DD-RSH-CAM gives a Br dopant on a Te site in hexagonal molybdenum ditelluride a nearest-neighbor Br-Mo distance (charge state 0) of 2.59 angstrom, an off-center displacement of Br (charge state 0) of 0.18 angstrom, a nearest-neighbor Br-Mo distance (charge state -1) of 2.65 angstrom and an off-center displacement of Br (charge state -1) of 0.20 angstrom.